formula; space group; case; functional; remark; top zone-centre optical mode [cm-1]
NNbO2Sr; I4cm; -; SevenNet-l3i5+D3(BJ) (machine-learned potential); without LO-TO splitting; 890
CZr3; Immm; -; HSE; without LO-TO splitting; 593
Se2SnTe2Zn2; P2; under 2 GPa; GGA-PBEsol; without LO-TO splitting; 221
BaPdZn3; I4mm; -; GGA-PBEsol; without LO-TO splitting; 166
C5Si2TiV2; P3m1; fixed TiNb2Si2C5 cell; HSE; without LO-TO splitting; 736
CoSiV; F-43m; ε_biax = +2.4% in the (001) plane; LDA; without LO-TO splitting; 383
BaLi2Ni3; P6/mmm; -; HSE; without LO-TO splitting; 418
Al2GaP2Sb; I-4m2; under 1 GPa; GGA-PBEsol; without LO-TO splitting; 418
N5Nb2Ta2Ti; P3m1; -; GGA-PBEsol; without LO-TO splitting; 635
wurtzite magnesium telluride; -; ε_biax = -1.5% in the (0001) plane; r²SCAN; without LO-TO splitting; 273
GeI6Sr2; R-3m; -; rVV10; without LO-TO splitting; 166
Cu4PdSb; F-43m; shear strain of +1.12% between the [001] and [110] directions; r²SCAN; without LO-TO splitting; 326